crystal & symmetry & theory & remark & hole mass (harmonic mean over directions) [m_e] \\
\hline
Sr$_2$ZrGeO$_6$ & C2/m & DFT-PBE & doubtful & 1.651 \\